Simulation summary

Within MACE-MPA-0 (machine-learned potential), NiPd7Al8 (space group R3) is found to have a Hill shear modulus of 65.26 GPa, a Young's modulus (Voigt–Reuss–Hill average) of 169.5 GPa, a highest Γ-point phonon frequency of the simulation cell of 319.3 cm^-1, an E_mix (ref. PdAl and NiAl, both P213) of 8.330 meV atom⁻¹, a Poisson's ratio νH in the Hill approximation of 0.299 and a longitudinal sound speed in the polycrystalline material of 5.554 km s⁻¹.
The (010) facet of Au3Sn2 (space group Fdd2) (10.4 Å film) was studied in TM, where its density of electronic states g(E) within roughly 0.2 eV on either side of the Fermi level equals 0.378 states/eV per atom.
Substitutional tin on the antimony site (Sn_Sb) in Sc2SbSe (space group P-6m2) (1 in 12) was studied in HSE06, where its substitution energy equals 1.0 eV.
Within WC, a neutral vacant scandium site (Va_Sc) in Sc2HfB6 (space group P6/mmm) (27-atom cell) is found to have a density of electronic states g(E) within roughly 0.4 eV on either side of the Fermi level of 0.241 states/eV per atom.
Ti2SiO6 (space group Cc) was studied in vdW-DF3-opt1 (remark: doubtful: it includes the strain energy of another functional's geometry), where its E_mix (ref. SiO2 and TiO2, both C2/c) equals 8.169 meV atom⁻¹.
Within r²SCAN, Co substituting for Ni (12-fold site) in TiNi5Si (space group P4/mmm) (1 in 20) is found to have a unit-cell parameter a of 3.606 Å, a cell length c of 6.286 Å, an average nearest-neighbor distance at the 12-coordinate dopant site of 2.529 Å and a change in cell volume per atom of -0.242 %.
Within MS-B86bl, a neutral Se interstitial in K2SnSe3 (space group P-1) (36-atom cell, from the pure elements) (remark: doubtful: it includes the strain energy of another functional's geometry) is found to have a ΔEf of 0.8 eV.
Within PBEsol, LaY2Ni9 (space group C2/m) is found to have a density of electronic states g(E) within roughly 0.4 eV on either side of the Fermi level of 0.992 states/eV per atom.
Within r²SCAN, a film, in (110) orientation, of RuB2 (about 7 Å thick, with Al for the outermost B) is found to have a density of electronic states g(E) within roughly 0.2 eV on either side of the Fermi level of 0.191 states/eV per atom.
Pt4Cu (space group I4/m) was studied in MACE-MPA-0 (machine-learned potential), where its Hill shear modulus equals 63.50 GPa, its Young's modulus (Voigt–Reuss–Hill average) equals 174.2 GPa, its single-crystal elastic constant C11 equals 297.8 GPa, its single-crystal elastic constant C12 equals 186.3 GPa, its single-crystal elastic constant C13 equals 199.1 GPa and its single-crystal elastic constant C33 equals 279.2 GPa.
CaCuSn (space group P4/nmm) was studied in HSE06, where its density of electronic states g(E) within roughly 0.2 eV on either side of the Fermi level equals 0.394 states/eV per atom.
The (11-20) facet of Ca2NH (space group R-3m) (7.1 Å film) was studied in HISS, where its theoretical VBM–CBM gap equals 2.1 eV.
CaInN (space group P4/nmm) was studied in PBEsol, where its softest optical mode frequency at q = 0 (negative if unstable) equals 105.0 cm^-1.
CoAgAl2 (space group I-4m2) was studied in PBEsol, where its density of electronic states g(E) within roughly 0.4 eV on either side of the Fermi level equals 0.486 states/eV per atom.
The (001) facet of MgTbNi (space group Cmcm) (5.9 Å film) was studied in PBEsol, where its surface energy γ equals 1.2 J m-2.
The (100) facet of Fe8Si (space group I4/mmm) (10.9 Å film) was studied in rMS-RPBEl (remark: doubtful: it includes the strain energy of another functional's geometry), where its surface energy γ equals 2.4 J m-2.